- amorphous SiO2 with 4.1 OH per nm², reaction O-SiMe2Cl* + H2O → O-SiMe2(OH)* + HCl (co-reactant's ligand exchange; following O-H* + SiMe2Cl2 → O-SiMe2Cl* + HCl; the grafted Si is bonded to one O of the surface), 1.45 nm² cell: r²SCAN+rVV10 (remark: one patch of a glass that a learned potential made; charges from the smooth valence density) Bader charge of the reacting Si atom at the transition state 2.92 e, Bader charge of the reacting Cl atom at the transition state -0.75 e